First-principles data

* HfN (space group P6₃/mmc): revPBE density of electronic states g(E) within roughly 0.2 eV on either side of the Fermi level 0.251 states/eV per atom